DFT results

Compound	Theory	n-type barrier height [eV]
baddeleyite-type ZrO2(111) covered by CuZn(110)	r2SCAN+rVV10 with HSE06 band edges	1.28